Calculated properties

| compound | symmetry | method | elastic constant (C46) [GPa] |
|---|---|---|---|
| Ba1 Ga1 Sn2 | P2_1/m | r2SCAN | -8.1 |